rSCAN predicts that CuNi [P3m1] has a magnetic moment per atom of 0.3 μB/atom.
r²SCAN gives Sn$_3$Ti$_4$V [I4/mmm] a magnetic moment per atom of 0.0 μB/atom.
v2-sregTM predicts that Mn2Mo3Pt2Ni3 [P4/mmm] (on the lattice of Mn2Fe3Pt2Ni3) has a magnetic moment per atom of 0.8 μB/atom.
AM05 predicts that Ca$_2$LiO$_6$Ru [I4/m] has a magnetic moment per atom of 0.1 μB/atom.
PBEsol gives CoCuBi [F-43m] a magnetic moment per atom of 0.3 μB/atom.
r²SCAN predicts that Ba$_2$MnO$_6$Se [P4/mmm] (on the lattice of Ba2MnTeO6) has a magnetic moment per atom of 0.4 μB/atom.
optB86b-vdW predicts that CrPt$_{12}$ [Im$\bar{3}$] (remark: not the ground state) has a magnetic moment per atom of 0.1 μB/atom.
r²SCAN0 predicts that F$_8$GdLi$_2$Yb [I$\bar{4}$] (remark: 4f moments left out) has a magnetic moment per atom of 0.6 μB/atom.
HSE06 gives MoNb$_2$Se$_4$Te$_2$ [P3m1] a magnetic moment per atom of 0.2 μB/atom.
r²SCAN predicts that URuGa5 [P4/mmm] (+2.4% uniaxial strain along [001]) has a magnetic moment per atom of 0.0 μB/atom.
When unstrained Fe3Ge (cubic, Pm-3m) is measured, the saturation moment per atom is 1.65 μB. PBEsol gives Fe3Ge [Pm-3m] (+1% biaxial strain in the (001) plane) a magnetic moment per atom of 1.6 μB/atom.
WC predicts that CrLiTe$_2$ [P$\bar{3}$m1] has a magnetic moment per atom of 0.8 μB/atom.